DFT results

Q: What does evGW0@r2SCAN give for CsRb3Na2P2 [P3m1]?
A: The theoretical band gap Eg is 1.0 eV.